Computed values

formula, symmetry, functional, avg. NN distance at the Mn site (12 neighbors) [angstrom]
CoMnNi2, No. 10, DFT (PBEsol), 2.471